Calculated properties

WC run on La2InAl (P4/mmm) finished: computed electronic band gap = 0.0 eV